DFT results

Formula & Case & Theory & Remark & Result \\
\hline
glassy MgSiO$_3$ & one N2 molecule, TS geometry at one supercell's bottleneck, centred 1.95 Å from the nearest atom of the empty host, with a closest N–O contact of 2.28 Å & r²SCAN+rVV10 & a learned potential made the glass; bonds of the glass change; a lower path may be missing & harmonic vibrational frequency of the guest's highest mode with the glass atoms frozen 2450 1/cm; harmonic wavenumber ν̃ of the 2nd highest guest mode in a rigid glass matrix 420 1/cm; 3rd highest harmonic frequency from the guest-only partial Hessian 330 1/cm; 4th highest harmonic vibrational wavenumber of the guest in the rigid glass 230 1/cm; 5th highest harmonic vibrational wavenumber of the guest in the rigid glass 220 1/cm \\
amorphous Al3O3N & one Kr atom, at one cell's lowest site, centred 2.1 Å from the nearest atom of the undisturbed glass, closest contact Kr to Al 2.51 Å, at rest & r²SCAN+rVV10 & a learned potential made the glass; bonds of the glass change & harmonic vibrational frequency of the guest's highest mode with the glass atoms frozen 230 1/cm; harmonic wavenumber ν̃ of the 2nd highest guest mode in a rigid glass matrix 180 1/cm; 3rd highest harmonic frequency from the guest-only partial Hessian 90 1/cm \\
glassy As$_2$Se$_3$ & one He atom, static geometry at the minimum-energy site of one simulation cell, centre 3.2 Å from the closest atom of the guest-free glass, closest contact He···As = 3.24 Å & r²SCAN+rVV10 & a learned potential made the glass & harmonic vibrational frequency of the guest's highest mode with the glass atoms frozen 150 1/cm; harmonic wavenumber ν̃ of the 2nd highest guest mode in a rigid glass matrix 80 1/cm \\
glassy TiSi$_2$O$_6$ & one Xe atom, at one cell's bottleneck, in a ring of 4 Ti, 4 Si and 8 O atoms, centred 1.75 Å from the nearest atom of the undisturbed glass, closest contact Xe to O 2.91 Å, at the transition state & r²SCAN+rVV10 & a learned potential made the glass; bonds of the glass change & harmonic vibrational frequency of the guest's highest mode with the glass atoms frozen 150 1/cm; harmonic wavenumber ν̃ of the 2nd highest guest mode in a rigid glass matrix 90 1/cm \\